CuBSeS in Cc, Mg_Cu defect, at the allowed chemical potentials that minimize its formation energy | r2SCAN with HSE06 band edges | formation energy with Fermi level at valence band top (charge +1): 0.63 eV | formation energy with Fermi level at valence band top (charge -1): 4.51 eV
wurtzite beryllium monoxide, Li_Be–V_Be pair | HSE (remark: Li_Be–v_Be(+2) can rearrange into a lower defect; the host may rearrange around Li_Be–v_Be(+2); Li_Be–v_Be can rearrange into a lower defect) | binding energy (positive if they attract) (Fermi level at the valence band's top): 0.24 eV